Simulation summary

With r²SCAN, we obtain for a vanadium-for-Ti substitution in tetragonal Al2Cu2Pd2TiZr (#115) (1 out of 4) a substitution energy of 1.14 eV.
With r²SCAN, we obtain for Ni substituting for Cr in Cr3Ge (Pm-3n) (1 in 24) a substitution energy of 0.62 eV.
Calculations on an In-for-Tl substitution (In_Tl) in cubic Tl2PdF6 (#225) (1 out of 8) with HSE06 (remark: doubtful: it includes the strain energy of another functional's geometry) yield a substitution energy of 0.57 eV.
With r²SCAN, we obtain for a Cd-for-Au substitution (Cd_Au) in monoclinic Zn3AuCa (#15) (1 out of 6) a substitution energy of 1.07 eV.